Calculated properties

Within r2SCAN, a single O vacancy in the near-interface region of an amorphous SiO2/(-201)-oriented β-Ga2O3 structure (5.8 Å into the amorphous SiO2 from interface 2, at a site bonded to 2 Si) (remark: one site in one model; a metastable level in HSE06; not converged with the cell's size; the same calculation in HSE06 missed its lab check) is found to have a Fermi-level position of the +2/+1 charge-state crossover above the β-Ga2O3 VBM of 2.59 eV and a Fermi-level position of the +1/0 charge-state crossover above the β-Ga2O3 VBM of 1.01 eV.